Simulation summary

crystal & space group & case & theory & remark & result \\
\hline
splitting of SiH$_{3}$N(CH$_{3}$)$_{2}$* into N(CH$_{3}$)$_{2}$* and SiH$_{3}$* on the silicon-terminated (110) face of Mo$_{3}$Si already carrying 17.7 adsorbed molybdenum atoms per square nanometer & - & surface cell area 1.35 nm² & RPBE//rev-vdW-DF2 & further bonds break past the saddle & transition-state energy relative to the gas-phase reactant -2.25 eV; transition-state destabilisation relative to the clean surface, both energies referenced to the gas (positive = less stable) -2.74 eV \\
Mg$_{3}$CdTe$_{4}$ & P$\bar{4}$3m, #215 & Bi replacing Mg, alloy with an ordered atomic arrangement & DD-RSH-CAM & spin-orbit coupling matters here, and is left out; a charge may not be stable & trap level E$_{t}$ − E$_{v}$ (+2/+1) 0.25 eV; trap depth E$_{c}$ − E$_{t}$ (+2/+1) 3.11 eV \\
InN in the P63mc structure containing 8.9×10²⁰ carbon impurities per cubic centimeter on 2.78% of the indium lattice positions & - & periodic neutral dopants, r2SCAN lattice of the undoped material, dopant site symmetry m, SOC not included & TASK on r²SCAN geometries & the same calculation in HSE06 missed its lab check & calculated host band gap change from the same number of free electrons alone (jellium countercharge, no dopant atoms) -0.047 eV; optical band gap widening (undoped host, same electron concentration, jellium background) 1.662 eV; Drude effective mass of the pure host with as many conduction electrons on a homogeneous positive background 0.391 mₑ; Drude plasma frequency of the pristine host with the same electron concentration and a uniform compensating background 1.77 eV \\
Si & - & O in an interstitial position paired with substitutional N, total magnetization (μB): 0 for q = +1, 1 for q = 0 & HSE06 & such energies were too low in their lab check & E$_{em}$ for electron capture at q = +1 (vertical, if radiative) 0.28 eV; vertical photoionisation energy for electron release from charge state 0 1.13 eV; optical ionization energy (vertical) for hole detrapping from charge +1 0.86 eV \\
interstitial O near the interface of Al2O3 on 4H-SiC(0001) & - & 5.2 Å into the amorphous Al2O3 from interface 2, the C face, (000-1), of 4H-SiC against Al2O3, bonded to 2 Al at charge 0, bonded to 3 Al at charge -2 & HISS & one site in one model; one charge is only metastable; its depth differs with its charge; the same calculation in HSE06 missed its lab check & (-1/-2) charge transition level above the VBM of 4H-SiC -0.41 eV \\
amorphous InGaZnO$_{4}$ & - & Ga atom (neighbours O at 1.85, 1.85 and 1.88 Å; nearest metal Ga at 2.78 Å; 1.86 Å from the defect) with the most spin in its sphere at an O vacancy holding one H (charge 0; as H on metal; the missing O was bonded to 1 Ga and 2 Zn; nearest metals Zn at 1.8 Å, Ga at 1.9 Å, Zn at 2.0 Å, Zn at 2.7 Å and Zn at 3.3 Å) & LAK on r²SCAN geometries & not checked against measurements; a learned potential made the glass; it may ionize in a larger cell; the isotropic part lacks core polarization; this form is never the stable one in HSE06 & Fermi contact term of the ⁶⁹Ga nucleus 2579 MHz; smallest-magnitude principal value of the ⁶⁹Ga hyperfine tensor 2498 MHz; intermediate-magnitude principal component of the gallium-69 hyperfine interaction 2498 MHz; largest-magnitude principal value of the ⁶⁹Ga hyperfine tensor 2740 MHz \\
reaction Pt(CH2CHCH2)2(g) + 1/2 O2(g) → Pt(s) + 2 CH2CCH2(g) + H2O(g) & - & - & rev-vdW-DF2 & this method missed its lab check, putting depositions too far uphill & reaction energy (electronic) -0.61 eV; ΔG$_{rxn}$ (200 °C, each gas at 1 bar) -1.98 eV; ΔG$_{rxn}$ (300 °C, each gas at 1 bar) -2.24 eV; ΔG$_{rxn}$ (400 °C, each gas at 1 bar) -2.50 eV \\
amorphous In-Ga mixed oxide with a molar In-to-Ga ratio of 1:1 & - & O atom (bonded to 1 In and 2 Ga; 2.94 Å from the defect) at an O vacancy holding one H (charge -1; as H on metal; the missing O was bonded to 1 In and 2 Ga; nearest metals Ga at 1.7 Å, In at 2.0 Å, Ga at 3.0 Å, Ga at 3.5 Å and Ga at 3.5 Å) & r²SCAN & such values missed their lab check; a learned potential made the glass; it may ionize in a larger cell; metals trap two of the electrons, and in HSE06 such forms are almost never as stable as charge +1; includes a lasting rearrangement of the glass & ¹⁷O quadrupole coupling C_Q (eQV_zz/h) -2.26 MHz; quadrupolar asymmetry parameter η$_{Q}$ 0.70 \\
SiH$_{2}$Cl$_{2}$ on an otherwise clean Re(0001) surface & - & molecular adsorption, coverage 0.95 nm⁻² & r²SCAN+rVV10 & partly dissociated, with a bond stretched by over 18%; at best metastable, as a reacted form is lower in r2SCAN+rVV10 & Q$_{Bader}$(adsorbate), net -0.43 e; Δφ upon adsorption -0.03 eV \\
bixbyite In$_{2}$O$_{3}$ & Ia$\bar{3}$, #206 & Si replacing In paired with N replacing O, charge +4, C1 symmetry, local vibrational mode: the highest of 6 found about its light atoms, shared by the defect's Si and N & r²SCAN & its lab check passed, but had no case like this; the defect has a further local mode, which wasn't calculated & isotopic shift Δν in the harmonic approximation (³⁰Si relative to ²⁸Si at the Si atom of the defect) -3.8 cm^-1; harmonic wavenumber shift Δν for ¹⁵N-for-¹⁴N substitution at the defect's nitrogen atom -23.6 cm^-1 \\
Mo(C$_{6}$H$_{6}$)$_{2}$ adsorbed on a bare RuO$_{2}$(110) slab & - & molecular adsorption, coverage 0.85 nm⁻² & rev-vdW-DF2 & the same calculation in r2SCAN+rVV10 missed its lab check; partly dissociated, with a bond stretched by over 18%; at best metastable, as a reacted form is lower in r2SCAN+rVV10 & energy of adsorption, negative when adsorption is favorable -2.55 eV \\
WC & P$\bar{6}$m2, #187 & Sn replacing C, chemical-potential range limited by precipitation of the pure elements or by vacancies forming spontaneously, without other compounds as competing phases & r²SCAN & not checked against measurements & Sn impurity formation energy in the W-rich limit, referenced to bulk Sn 9.51 eV; Sn impurity formation energy in the C-rich limit, referenced to bulk Sn 9.97 eV \\
wurtzite AlN & P63mc & Co on Al's site, charge 0, spin 2, about Cs symmetry, nucleus: Al with 4 N at 1.88 to 1.90 Å, 3.12 Å from the atom with the most spin, mean of 2 alike & PBEsol on HSE06 geometries & not a gapped ground state in this method; the isotropic part lacks core polarization & ²⁷Al Fermi contact coupling A$_{iso}$ 2.89 MHz; ²⁷Al dipolar hyperfine coupling b (A$_{∥}$ = a$_{iso}$ + 2b) 0.74 MHz \\
F dopant at the O site of amorphous Ga-Zn-O with cation ratio Ga:Zn = 1:5 & - & 3-site mean, cations around the defect anion: 1 Ga and 1 Zn, E$_{C}$ − E$_{F}$ = 0, ref. ½F$_{2}$ and ½O$_{2}$ & HSE06 & a learned potential made the glass; not checked against measurements & E$_{form}$, charge state +1 -0.49 eV \\
GaP & - & Mo replacing Ga, total magnetization (μB): 2 for q = +1, 1 for q = 0 & DD-r²SCAN & such values missed their lab check & 0 K emission peak width (FWHM) for capture of a CBM electron by the +1 charge state 0.12 eV; emission bandwidth at 0 K for hole capture by a center of charge 0 0.12 eV \\
Al$_{7}$BN$_{8}$ & Cm, #8 & Re replacing B, ordered phase of the alloy, optimal growth conditions for incorporation, chemical potentials of 0 eV (Re) and -1.72 eV (B) relative to their elemental references & r²SCAN with HSE06 band edges & the host itself is unstable; the chemical potentials are unsure; an unsure finite-size correction; not checked against measurements & defect formation energy of the +4 charge state for E$_{F}$ at the valence band edge -3.65 eV; defect formation energy of the +3 charge state for E$_{F}$ at the valence band edge -3.48 eV; defect formation energy of the -4 charge state for E$_{F}$ at the valence band edge 21.34 eV \\
GaAl3P4 & P-43m & K on Ga's site, an ordered alloy & r²SCAN with HSE06 band edges + a polaron self-interaction correction & a charge may not be stable & trap level E$_{t}$ − E$_{v}$ (-1/-2) 1.47 eV; trap depth E$_{c}$ − E$_{t}$ (-1/-2) 0.84 eV \\
hydroxylated h-La$_{2}$O$_{3}$(0001) with 10.0 OH nm⁻² & - & surface O atom (bonded to 5 La; 3.3 Å below the adsorbate-free surface's top heavy atom) beside reacted F2 (split into 2 × F (on La)), adsorbed at an areal density of 0.83/nm² & r²SCAN ΔSCF on r²SCAN+rVV10 geometries & its lab check passed, but had no case like this; one of several forms of this termination; the surface is metastable, as it has a lower form; the substrate's O line converged slowly; other products may be lower; a little less sure, as it converged slowly & O 1s core-level shift with respect to the substrate line -0.22 eV; O 1s final-state shift vs. the substrate line -0.15 eV \\
pristine TiC(100) & - & ordered monolayer of the phosphonic acid C8H19O3P (R-PO(OH)2 → RPO3H* + ½ H2, R = octyl), coverage 3.06 molecules nm⁻², 2 per surface cell & optB88-vdW on rev-vdW-DF2 geometries & not checked against measurements; noisy by about 0.05 eV & Φ$_{bare}$ 4.70 eV \\
gas-phase conversion of RhCl3 to Rh(OOH)Cl2 via protonolysis by H2O2 with release of HCl & - & - & transition-state theory with Eckart tunneling on PBE0-D3(BJ)//ωB97X-D3(BJ) & the same calculation in ωB97M-V missed its lab check on rates; a ground state's spin is unsure; overstated, as the saddle lies below the reactants & log10 of the bimolecular rate constant in cm³/(molecule·s) at 100 °C (high-pressure limit) -10.3; log10 of the bimolecular rate constant in cm³/(molecule·s) at 200 °C (high-pressure limit) -10.9; log10 of the bimolecular rate constant in cm³/(molecule·s) at 300 °C (high-pressure limit) -11.4; log10 of the bimolecular rate constant in cm³/(molecule·s) at 400 °C (high-pressure limit) -11.8 \\
m-HfO$_{2}$ & - & Li in an interstitial position paired with Lu replacing Hf, charge +1, spin 1/2, about C1 symmetry, nucleus: O with 3 Hf at 2.06 to 2.14 Å, 2.65 Å from the atom with the most spin & HSE06 & - & smallest-magnitude principal value of the ¹⁷O hyperfine tensor 2.99 MHz; ¹⁷O HFC principal value A$_{ii}$ (second largest in magnitude) 3.36 MHz; principal component of A(¹⁷O) with the largest absolute value -25.9 MHz; core-polarisation term of the isotropic ¹⁷O HFCC 8.13 MHz \\
ZrN & Fm$\bar{3}$m, #225 & under (111)[$\bar{1}$$\bar{1}$2] shear, all other stress components relaxed & r²SCAN & past the first instability in r2SCAN & shear force per unit deformed area at 21% shear strain 26.2 GPa; shear force per unit deformed area at 22.8% shear strain 26.4 GPa; shear force per unit deformed area at 24.5% shear strain 26.3 GPa; shear force per unit deformed area at 26.2% shear strain 25.7 GPa; shear force per unit deformed area at 28% shear strain 25.0 GPa \\
gas-phase dissociation InMe2(iPr-amd)⁺ → InMe2 + iPr-amd⁺ (rearranged) & - & iPr-amd: N,N'-diisopropylacetamidinato & ωB97M-V//ωB97X-D3(BJ) & not checked against measurements & dissociation energy (T = 0 K) 2.24 eV \\
amorphous mixed oxide of indium, gallium and zinc in the atomic proportions 5:1:3 & - & Zn atom (bonded to 4 O; 2.75 Å from the defect) at an O vacancy (charge +2; the missing O was bonded to 2 In and 2 Zn; nearest metals In at 2.1 Å, Zn at 2.4 Å, In at 2.5 Å, Zn at 2.7 Å and Zn at 2.9 Å) & LAK on r²SCAN geometries & such values missed their lab check; a learned potential made the glass; includes a lasting rearrangement of the glass & ⁶⁷Zn quadrupole coupling constant (C_Q) 29.8 MHz \\